Computed values

DFT (PBEsol) gives CsBiCl6 (R-3m) (remark: doubtful) a hole conductivity effective mass (directional harmonic mean) of 1.672 m0.
PBEsol+DMFT gives NiWSb2 (#194) a max. long-lived d moment (PM state) of 0.033 μB, a largest instantaneous d-shell moment m_inst of 0.947 μB and a mass enhancement m*/m of 1.085.
r2SCANh gives Mg2Cd2SeTe3 (#38) an onset energy of strong light absorption (abs. coeff. 10/μm) of 3.432 eV, a R at 589 nm of 19.49 %, an index of refraction at 589 nm of 2.581, an imaginary refractive index (589 nm) of 0.001, an index of refraction at 193 nm of 2.093 and an imaginary refractive index (193 nm) of 1.816.
OFR2 gives Ge3Si3C4 (#44) (sheared by +0.75% between the [010] and [100] axes) a R at 589 nm of 22.52 %, an index of refraction at 589 nm of 2.754, an imaginary refractive index (589 nm) of 0.355, an index of refraction at 193 nm of 2.482 and an imaginary refractive index (193 nm) of 2.827.
DFT (r2SCAN) predicts that BeSe2 (#58) (pressure: 2 GPa) has a cell volume per atom of 17.3 Å³ per atom.
DFT (r2SCAN) gives PbZnTe2 (#166) a lattice constant a of 4.296 Å, a c lattice constant of 21.61 Å, a theoretical density of 7.612 g cm⁻³, a nearest-neighbor distance averaged over all atoms of 2.994 Å, a minimum distance from Te to its nearest neighbors of 2.915 Å and a largest Te–ligand distance in the first coordination shell of 3.230 Å.
DFT (r2SCAN) gives BaMgLa2O5 (#71) a calculated bandgap of 3.04 eV.
PET-OMat-S (machine-learned potential) gives Rh6CuNiAl4 (#139) (+1.2% (001) biaxial strain) an E_strain of 3.310 meV atom⁻¹ and a ⟨σ∥⟩ (tension positive) of 3.315 GPa.
DFT (r2SCAN) predicts that Ti2NbCu6Al3 (#123) (-1% (001) biaxial strain) has a density of electronic states g(E) within roughly 0.4 eV on either side of the Fermi level of 0.473 states/eV per atom, a degree of spin polarisation around EF of 9.48 % and a maximum atom-resolved spin moment of 0.763 μB.
vdW-DF-cx gives Ca3YNP2 (#71) ([001] axis strained by +1.5%, remaining dimensions unchanged) a calculated lowest direct bandgap of 0.806 eV.
hybrid DFT (HSE06) gives Mg2Sc2Pd3Pt9 (#8) (Cm ordering, 42% unlike pairs) a calculated bandgap of 0.00 eV.
DFT (PBEsol) predicts that WMoP2As2 (#8) has a density of electronic states g(E) within roughly 0.2 eV on either side of the Fermi level of 0.177 states/eV per atom.
DFT (PBEsol) gives MgAg4As2 (#166) a formation energy of -0.07 eV per atom.
r2SCAN+D4 gives AgHg2InS4 (Cm) (remark: doubtful: the gap is so narrow that the bands may be crossed or inverted) a calculated lowest direct bandgap of 0.051 eV.
PET-OMat-S (machine-learned potential) predicts that TaPtCoZn (#216) (remark: not the ground state) has a bulk elastic modulus of 199 GPa.
DFT (r2SCAN) predicts that Ga2SnGeO7 (#8) (remark: doubtful) has a hole conductivity effective mass (directional harmonic mean) of 3.009 m0.